Calculated properties

rVV10 predicts that orthorhombic Cl₂Ge (P2₁2₁2₁) has a mass density of 2.943 g cm⁻³, an average nearest-neighbor distance of 2.471 Å, a lattice constant a of 5.953 Å, a unit cell dimension b of 6.624 Å, a c of 8.215 Å and a mean radius of the first coordination shell around the chlorine site of 2.477 Å.
r²SCAN predicts that Ba2SrMg2Bi4 (C2/m) has a mass density of 6.366 g cm⁻³, an average nearest-neighbor distance of 3.165 Å, a lattice constant a of 17.98 Å, a unit cell dimension b of 4.975 Å, a c of 7.795 Å and a lattice parameter β (conventional cell) of 111.1 deg.
r²SCAN predicts that trigonal Ba₂Ni₂Pt (P-3m1) has a mass density of 6.496 g cm⁻³, an average nearest-neighbor distance of 2.595 Å, a lattice constant a of 4.333 Å, a c of 9.232 Å, an average nearest-neighbor distance around Ni (CN = 6) of 2.539 Å and an average nearest-neighbor distance around Pt (CN = 6) of 2.517 Å.
HSE06 gives orthorhombic AuHgRbS₂ (Cmme) a mass density of 6.258 g cm⁻³, an average nearest-neighbor distance of 2.601 Å, a lattice constant a of 6.973 Å, a unit cell dimension b of 13.64 Å, a c of 6.105 Å and an average Hg-site bond length (4 nearest neighbors) of 2.614 Å.
r²SCAN predicts that orthorhombic C₄CsKNa₂ (Pmm2) has a mass density of 2.510 g cm⁻³, an average nearest-neighbor distance of 2.094 Å, a lattice constant a of 4.463 Å, a unit cell dimension b of 5.474 Å, a c of 7.203 Å and an average nearest-neighbor distance around K (CN = 10) of 3.385 Å.
r²SCAN predicts that tetragonal HfP₄Pt₄Ti₂ (I-42m) has a mass density of 9.819 g cm⁻³, an average nearest-neighbor distance of 2.489 Å, a lattice constant a of 5.895 Å, a c of 11.47 Å and a mean radius of the first coordination shell around the phosphorus site of 2.657 Å.
r²SCAN predicts that tetragonal AgAu₂La (I4/mmm) has a mass density of 11.76 g cm⁻³, an average nearest-neighbor distance of 3.086 Å, a lattice constant a of 5.040 Å, a c of 7.127 Å and an average Ag-site bond length (12 nearest neighbors) of 3.245 Å.
r²SCAN gives tetragonal CuNb₄Sn (I422) a mass density of 8.570 g cm⁻³, an average nearest-neighbor distance of 2.685 Å, a lattice constant a of 6.410 Å, a c of 5.224 Å and an average Sn-site bond length (10 nearest neighbors) of 2.737 Å.
HSE06+D3 gives Nb2W2O11 (R-3m) a mass density of 5.169 g cm⁻³, an average nearest-neighbor distance of 1.808 Å, a lattice constant a of 5.633 Å, a c of 25.59 Å and an average Nb-site bond length (6 nearest neighbors) of 1.964 Å.
r²SCAN predicts that rhombohedral CuNZr₂ (R-3m) has a mass density of 7.033 g cm⁻³, an average nearest-neighbor distance of 2.405 Å, a lattice constant a of 3.277 Å, a c of 19.80 Å and an average Cu-site bond length (12 nearest neighbors) of 3.023 Å.
PBEsol gives YNaSe2 (P-3m1) a mass density of 4.411 g cm⁻³, an average nearest-neighbor distance of 2.897 Å, a lattice constant a of 4.042 Å, a c of 7.180 Å and an average Na-site bond length (6 nearest neighbors) of 3.046 Å.
r²SCAN predicts that monoclinic In₄N₂PSb (Pm) has a mass density of 6.127 g cm⁻³, an average nearest-neighbor distance of 2.302 Å, a lattice constant a of 5.527 Å, a unit cell dimension b of 3.864 Å, a c of 8.121 Å and a lattice parameter β (conventional cell) of 90.38 deg.
HSE06 gives rhombohedral Cd₂MgSe₄Zn (R3m) a mass density of 4.873 g cm⁻³, an average nearest-neighbor distance of 2.566 Å, a lattice constant a of 4.228 Å, a c of 41.64 Å and an average Se-site bond length (4 nearest neighbors) of 2.595 Å.
HSE06 gives tetragonal ordered Ba₀.₅Sr₀.₅O (P4/mmm) a mass density of 5.536 g cm⁻³, an average nearest-neighbor distance of 2.679 Å, a lattice constant a of 3.793 Å, a c of 5.358 Å and an average Ba-site bond length (6 nearest neighbors) of 2.681 Å.
r²SCAN gives hexagonal AgSbSr (P-6m2) a mass density of 6.003 g cm⁻³, an average nearest-neighbor distance of 3.002 Å, a lattice constant a of 4.725 Å, a c of 4.539 Å and an average Ag-site bond length (3 nearest neighbors) of 2.728 Å.
r²SCAN predicts that orthorhombic ordered InP₀.₇₅Sb₀.₂₅ (Pmm2) has a mass density of 5.018 g cm⁻³, an average nearest-neighbor distance of 2.594 Å, a lattice constant a of 4.286 Å, a unit cell dimension b of 8.589 Å, a c of 6.059 Å and an average nearest-neighbor distance around P (CN = 4) of 2.579 Å.
r²SCAN predicts that Y2Cu3Ga (Cm) has a mass density of 6.646 g cm⁻³, an average nearest-neighbor distance of 2.628 Å, a lattice constant a of 9.881 Å, a unit cell dimension b of 4.292 Å, a c of 6.960 Å and a lattice parameter β (conventional cell) of 132.1 deg.
r²SCAN gives monoclinic PtSe₄Sn (P2/m) a mass density of 7.123 g cm⁻³, an average nearest-neighbor distance of 2.578 Å, a lattice constant a of 6.100 Å, a unit cell dimension b of 3.910 Å, a c of 6.155 Å and a lattice parameter β (conventional cell) of 90.61 deg.
r²SCAN predicts that rhombohedral Al₃Pt (R-3m) has a mass density of 7.350 g cm⁻³, an average nearest-neighbor distance of 2.640 Å, a lattice constant a of 2.944 Å, a c of 24.93 Å and an average Al-site bond length (12 nearest neighbors) of 2.829 Å.
r²SCAN gives tetragonal HfMgN₂ (I-42d) a mass density of 6.832 g cm⁻³, an average nearest-neighbor distance of 2.071 Å, a lattice constant a of 4.824 Å, a c of 9.643 Å and an average Mg-site bond length (4 nearest neighbors) of 2.125 Å.
PBEsol predicts that trigonal As₂Sr₂Zn (P3m1) has a mass density of 4.522 g cm⁻³, an average nearest-neighbor distance of 2.803 Å, a lattice constant a of 4.371 Å, a c of 8.666 Å and a mean radius of the first coordination shell around the strontium site of 3.312 Å.
Measurements on MgTe (F-43m) find a = 6.42 Å (zincblende). Measurements on MgTe (wurtzite, P63mc) find a density of 3.85 g/cm³. r²SCAN predicts that cubic MgTe (F-43m) has a mass density of 3.742 g cm⁻³, an average nearest-neighbor distance of 2.797 Å, a lattice constant a of 6.460 Å and a d_min(Mg–any atom) of 2.797 Å.
HSE06 gives orthorhombic AgLaPbSeTe₂ (Cmcm) a mass density of 7.233 g cm⁻³, an average nearest-neighbor distance of 2.883 Å, a lattice constant a of 4.451 Å, a unit cell dimension b of 14.62 Å, a c of 11.12 Å and an average Pb-site bond length (9 nearest neighbors) of 3.489 Å.
r²SCAN predicts that trigonal CaCl₆CsLa (P312) has a mass density of 2.518 g cm⁻³, an average nearest-neighbor distance of 2.836 Å, a lattice constant a of 7.318 Å, a c of 7.461 Å and an average Cl-site bond length (2 nearest neighbors) of 2.772 Å.